Calculated properties

Ta3AlC2 MAX phase (+1% [1-100] uniaxial strain) was studied in r²SCAN, where its avg. transverse strain εT equals -0.234 %.